Simulation summary

Crystal, Symmetry, Case, observed, Method, Calculated band gap [eV]
AlN, -, uniaxial strain ε = +3.6% along [11-20], "unstrained AlN (wurtzite, P63mc): band gap = 6.28 eV (300 K)", GW (G₀W₀@PBE), 5.2
ordered In0.75Al0.25N, #6, uniaxial strain ε = -1% along [100], -, mBJ, 1.4
1:2 ordered perovskite Ba3MgNb2O9, -, "under uniaxial strain of -3.6% in the [0001] direction, other dimensions fixed", -, PBE0@PBE, 5.2
InP, -, uniaxial strain ε = +2% along [111], unstrained InP (F-43m): band gap = 1.35 eV (300 K), GW (G₀W₀@PBE), 1.1